Task: estimate the ωB97M-V/C-PCM//B3LYP-D4 result for the aqueous cleavage of the Zn-O bond of Zn(OH)(H2O)2-OIn(OH)2(H2O) (a cluster model of an oxide of In, Ga, Zn or Sn, such as IGZO or ITO) by oxalic acid (3 further explicit waters, etchant at 1 mol/L, a path on which the metal first binds the new group) (remark: this method missed its lab check; the change with temperature is unreliable; rough, as its top isn't a saddle; the metal has fewer neighbors than in many solids, so may react far more easily than its film; the metal may hold too few waters; ωB97M-V's barriers on metals are below measured ones; forms with a further bridge, which can be much lower, were left out).
Answer: log10 of the Eyring rate per bond in s⁻¹ (80 °C, 1 mol/L of etchant) 4.7

Q: What does LC-ωPBE-D3(BJ)/SMD//B3LYP-D4 give for Si–C scission (cluster: Si(OSiH3)2(OH)-CH3, model for: low-k SiCOH, etchant: aq. F⁻) (3 further explicit waters, etchant at 1 mol/L, associative path) (remark: this method missed its lab check; the change with temperature is unreliable)?
A: The log10 of the Eyring rate per bond in s⁻¹ (80 °C, 1 mol/L of etchant) is -16.1.

Q: What does LC-ωPBE-D3(BJ)/SMD//B3LYP-D4 give for the rupture of the Si–Br bond in SiH3-Br by hydrolysis in aqueous medium with HF as promoter (3 further explicit waters, etchant at 1 mol/L, associative path) (remark: this method missed its lab check; the change with temperature is unreliable; rough, as its top isn't a saddle)?
A: The log10 of the Eyring rate per bond in s⁻¹ (80 °C, 1 mol/L of etchant) is 7.2.

Q: What does LC-ωPBE-D3(BJ)/SMD//B3LYP-D4 give for Si–O bond cleavage by H2O in the gallium silicate cluster Si(OH)3-OGa(OH)2(H2O) in aqueous solution (3 further explicit waters, in pure water, associative path) (remark: this method missed its lab check; the change with temperature is unreliable; the metal has fewer neighbors than in many solids, so may react far more easily than its film; the metal may hold too few waters; forms with a further bridge, which can be much lower, were left out)?
A: The log10 of the Eyring rate per bond in s⁻¹ (80 °C, in pure water) is 1.7 and the log10 of the Eyring rate per bond in s⁻¹ (160 °C, in pure water) is 2.4.

Q: What does ωB97M-V/C-PCM//B3LYP-D4 give for F⁻-induced Ge-Ge bond breaking in GeH(GeH3)F-GeH3 (a germanium cluster model) in water (3 further explicit waters, etchant at 1 mol/L, associative path) (remark: this method missed its lab check; the change with temperature is unreliable; ωB97M-V's barriers for Ge and SiGe are far above those from measured etch rates)?
A: The log10 of the Eyring rate per bond in s⁻¹ (80 °C, 1 mol/L of etchant) is -5.1.

Task: estimate the r2SCAN-D4/SMD//B3LYP-D4 result for the cleavage of the Ga–O bond by aqueous F⁻ in the Ga(OH)2(H2O)-OGa(OH)2(H2O) cluster model of Ga2O3 (3 further explicit waters, etchant at 1 mol/L, a path on which the metal first binds the new group) (remark: this method missed its lab check; the change with temperature is unreliable; the metal has fewer neighbors than in many solids, so may react far more easily than its film; the metal may hold too few waters; ωB97M-V's barriers on metals are below measured ones; forms with a further bridge, which can be much lower, were left out).
Answer: log10 of the Eyring rate per bond in s⁻¹ (80 °C, 1 mol/L of etchant) 8.6

Task: estimate the r2SCAN-D4/SMD//B3LYP-D4 result for Ge–Sn oxidation by H2O2(aq) in GeSn modeled as the Ge(OH)3-SnH3 cluster (3 further explicit waters, etchant at 1 mol/L, multistep oxidation) (remark: this method missed its lab check; the change with temperature is unreliable).
Answer: log10 of the Eyring rate per bond in s⁻¹ (80 °C, 1 mol/L of etchant) 1.0

Task: estimate the LC-ωPBE-D3(BJ)/SMD//B3LYP-D4 result for the aqueous cleavage of the Ge-Si bond of Ge(OH)3-SiH3 (a cluster model of SiGe) by HF2⁻ (3 further explicit waters, etchant at 1 mol/L, associative path) (remark: this method missed its lab check; the change with temperature is unreliable; ωB97M-V's barriers for Ge and SiGe are far above those from measured etch rates).
Answer: log10 of the Eyring rate per bond in s⁻¹ (80 °C, 1 mol/L of etchant) -13.8

Task: estimate the PBE0-D3(BJ)/SMD//B3LYP-D4 result for aqueous-phase oxidation of the Ge-H bond in the GeH(GeH3)(OH)-H cluster model of Ge by the HO2⁻ anion (3 further explicit waters, etchant at 1 mol/L, multistep oxidation) (remark: this method missed its lab check; the change with temperature is unreliable; ωB97M-V's barriers for Ge and SiGe are far above those from measured etch rates).
Answer: log10 of the Eyring rate per bond in s⁻¹ (80 °C, 1 mol/L of etchant) -3.2

Q: What does ωB97M-V/C-PCM//B3LYP-D4 give for the aqueous cleavage of the Si-O bond of Si(CH3)3-OSi(OH)3 (a cluster model of a silylated oxide or low-k film) by water (helped by acetic acid) (3 further explicit waters, etchant at 1 mol/L, direct path with no adduct) (remark: this method missed its lab check; the change with temperature is unreliable)?
A: The log10 of the Eyring rate per bond in s⁻¹ (80 °C, 1 mol/L of etchant) is -3.1.

Q: What does ωB97M-V/C-PCM//B3LYP-D4 give for the aqueous cleavage of the Si-O bond of Si(OCH3)2(CH2OC(O)(C(CH3)(=CH2)))-OCH3 by OH⁻ (3 further explicit waters, etchant at 1 mol/L, associative path) (remark: this method missed its lab check; the change with temperature is unreliable)?
A: The log10 of the Eyring rate per bond in s⁻¹ (80 °C, 1 mol/L of etchant) is 2.9.

Task: estimate the PBE0-D3(BJ)/SMD//B3LYP-D4 result for the aqueous cleavage of the Si-O bond of SiF3-OSi(CH3)3 (a cluster model of a silylated oxide or low-k film) by HF with H3O⁺ (3 further explicit waters, etchant at 1 mol/L, its parts already together, associative path) (remark: this method missed its lab check; the change with temperature is unreliable).
Answer: log10 of the Eyring rate per bond in s⁻¹ (80 °C, 1 mol/L of preassociated etchant) 2.3

Task: estimate the r2SCAN-D4/SMD//B3LYP-D4 result for the aqueous cleavage of the Si-O bond of Si(OH)3-OCH3 (a cluster model of deposited SiO2) by acid hydrolysis with H3O⁺ (3 further explicit waters, etchant at 1 mol/L, associative path) (remark: this method missed its lab check; the change with temperature is unreliable; probably too high, as the hydronium must stay beside the bond).
Answer: log10 of the Eyring rate per bond in s⁻¹ (80 °C, 1 mol/L of etchant) 2.2 and log10 of the Eyring rate per bond in s⁻¹ (160 °C, 1 mol/L of etchant) 2.2

Task: estimate the r2SCAN-D4/SMD//B3LYP-D4 result for the splitting of the Si–N linkage of Si(NHSiH3)(OSiH3)(OH)-NHSiH3 (a molecular model of silicon oxynitride) by a molecule of H3PO4 in aqueous media (3 further explicit waters, etchant at 1 mol/L, associative path) (remark: this method missed its lab check; the change with temperature is unreliable; ωB97M-V's Si-N barriers are far below those from measured etch rates).
Answer: log10 of the Eyring rate per bond in s⁻¹ (80 °C, 1 mol/L of etchant) 4.4 and log10 of the Eyring rate per bond in s⁻¹ (160 °C, 1 mol/L of etchant) 3.7

Task: estimate the LC-ωPBE-D3(BJ)/SMD//B3LYP-D4 result for the aqueous cleavage of the Ge-Si bond of Ge(GeH3)2(OH)-SiH3 (a cluster model of SiGe) by OH⁻ (3 further explicit waters, etchant at 1 mol/L, associative path) (remark: this method missed its lab check; the change with temperature is unreliable; ωB97M-V's barriers for Ge and SiGe are far above those from measured etch rates).
Answer: log10 of the Eyring rate per bond in s⁻¹ (80 °C, 1 mol/L of etchant) -3.3

Q: What does r2SCAN-D4/SMD//B3LYP-D4 give for the wet-etch step in which HF and H3O⁺ in water jointly break the Si-O bond of the SiO2 cluster model Si(OSiH3)(OH)2-OSiH3 (3 further explicit waters, etchant at 1 mol/L, its parts already together, associative path) (remark: this method missed its lab check; the change with temperature is unreliable)?
A: The log10 of the Eyring rate per bond in s⁻¹ (80 °C, 1 mol/L of preassociated etchant) is 1.6.